When hafnium dioxide (space group P2_1/c) (baddeleyite lattice, a < b < c, β = 100°, stretched along [001], other σij = 0) is calculated with r²SCAN, the shortest Hf-O distance (among the unstrained crystal's neighbours, at the highest stress) is 2.03 Å, the longest Hf-O distance (among the unstrained crystal's neighbours, at the highest stress) is 2.44 Å, the shortest O-O distance (among the unstrained crystal's neighbours, at the highest stress) is 2.56 Å and the longest O-O distance (among the unstrained crystal's neighbours, at the highest stress) is 2.59 Å.

We ran transition-state theory on ωB97M-V//r2SCAN+rVV10 on the reaction O-H* + MoO2Br2 → O-MoO2Br* + HBr at a full inhibitor layer of (dimethylamino)trimethylsilane (bound by SiMe3(NMe2) + H* → SiC3H9* + C2H7N; 2.8 per nm²), less one molecule per cell, on amorphous SiO2 with 4.1 OH per nm² (1.45 nm² cell, gas at 10 Pa) (remark: not checked against measurements; one patch of a glass that a learned potential made; the slab has a lower form; with estimated vibrations) and found that its log10 of the net rate per site in s⁻¹, ignoring competing reactions (250 °C) is -3.3, its log10 of the net rate per site in s⁻¹, ignoring competing reactions (400 °C) is -2.7 and its log10 of the net rate per site in s⁻¹, ignoring competing reactions (550 °C) is -2.3.

When an O_{i}-Al_{Zn} pair in indium gallium zinc oxide (space group P2/m) (no cation disorder, lowest-energy defect geometry at each charge) is calculated with r²SCAN (remark: not checked against measurements), the lowest principal value of the elastic dipole (positive if it expands the crystal) (charge -1, Fermi level at the valence band top) is -2.2 eV, the middle principal value of the elastic dipole (positive if it expands the crystal) (charge -1, Fermi level at the valence band top) is 10.3 eV and the highest principal value of the elastic dipole (positive if it expands the crystal) (charge -1, Fermi level at the valence band top) is 12.6 eV.

We ran RPBE on r2SCAN geometries on dissolved Sn in TiSi2 (space group Fddd) (rich limits set by the pure elements or spontaneous vacancies, ignoring other compounds) (remark: not checked against measurements) and found that its equilibrium activation energy of diffusion as an interstitial, from its most stable site (Ti-rich) is 4.58 eV and its equilibrium activation energy of diffusion as an interstitial, from its most stable site (Si-rich) is 3.81 eV.

When a cluster of 2 Au atoms on the 2×1-reconstructed Si(100) surface with one H adsorbed on each dimer atom (most stable structure found, including reactions with the surface) is calculated with GGA-PBEsol (remark: the same calculation in r2SCAN+rVV10 missed its lab check; it reacts with the surface, and a lower structure may well be missing), the binding energy per atom against isolated adatoms (positive if bound) is 0.59 eV, the energy per atom relative to the bulk metal is 0.84 eV and the binding energy per atom against free atoms (positive if bound) is 2.89 eV.

We ran r2SCAN-D4//ωB97X-D3(BJ) on the gas-phase abstraction Al(CH3CH(CH3)O)(CH3)2 + OH → Al(CH3CH(CH2)O)(CH3)2 + H2O (remark: the same calculation in ωB97M-V missed its lab check on activation energies; the saddle lies below the separated products) and found that its activation enthalpy at 298 K (from separated reactants, doublet path) is -130.9 kJ/mol.

We ran HSE06-D3(BJ)//r2SCAN+rVV10 on the etch step (*N)2SiF2 + H(g) → (*N)SiHF2 + *N• (H• breaking the Si-N back bond, from the Si side; once the site has reacted with 1 HF; the site also has a dative bond to *NH2) on beta-Si3N4 (0001) surface bearing 6.0 NH2 and 6.0 NH per nm² (1.50 nm² surface cell) (remark: not checked against measurements; other bonds change too) and found that its reaction energy (from the separated reactants to the product, at the best site found) is 0.39 eV.